DFT-PBEsol run on Ti2Ge (Fmmm) finished: density = 5.929 g cm⁻³, nearest-neighbor distance averaged over all atoms = 2.595 Å, average distance from Ti to its 9 nearest neighbors = 2.770 Å
PET-MAD-S 1.6 (machine-learned potential) run on MgLaNS (R3m) finished: frequency of the lowest Γ-point optical mode (negative values denote imaginary frequencies) = 118.5 cm-1
DFT-HSE06 run on Ga3AlNP3 (Pmm2) finished: calculated lowest direct bandgap = 1.504 eV, harmonic mean of the directional hole effective masses = 0.300 m_e, Hill shear modulus = 60.91 GPa, aggregate Young's modulus Y (VRH) = 152.9 GPa, ν (Hill average) = 0.255, empirically predicted hardness H_V = 9.198 GPa
DFT-PBEsol run on Ca4AlAs (P4/mmm) finished: average volume per atom = 31 Å³/atom
PET-MAD-S 1.6 (machine-learned potential) run on TiCuGe (P-62m) finished: Hill shear modulus = 52.44 GPa, aggregate Young's modulus Y (VRH) = 139.0 GPa, elastic tensor component C11 = 188.8 GPa, elastic tensor component C12 = 85.63 GPa, elastic tensor component C13 = 120.6 GPa, elastic tensor component C33 = 161.1 GPa
r2SCAN+rVV10 run on Nb2ZnC (P63/mmc), -1% biaxial strain in the (10-10) plane finished: calculated VBM–CBM gap = 0.0 eV
DFT-HSE06 run on RuPt4 (I4/m) finished: elastic tensor component C33 = 414.3 GPa, elastic tensor component C44 = 132.2 GPa, ν (Hill average) = 0.331, speed of sound (longitudinal, polycrystalline) = 4.726 km s⁻¹, transverse elastic wave velocity in the polycrystal = 2.376 km s⁻¹, Θ_D (elastic) = 323.7 K
DFT-r2SCAN run on In2Al3N5 (I-4m2) finished: frequency of the lowest Γ-point optical mode (negative values denote imaginary frequencies) = 89.56 cm-1
optB86b-vdW run on MoPt3 (I4/mmm) finished: calculated VBM–CBM gap = 0.0 eV
DFT-HSE06 run on B2PAs (Pmc21) finished: cell parameter a = 3.268 Å, b = 5.664 Å, c-axis lattice parameter = 5.416 Å, density = 4.225 g cm⁻³, nearest-neighbor distance averaged over all atoms = 1.980 Å, shortest As–X distance (X in the first shell) = 2.042 Å
CHGNet 0.3.0 (machine-learned potential) run on Pd8TeS (P-4), -0.8% biaxial strain in the (001) plane finished: frequency of the lowest Γ-point optical mode (negative values denote imaginary frequencies) = 40.80 cm-1
optB88-vdW run on Sr4SeSBr4 (C2/m) finished: average volume per atom = 33 Å³/atom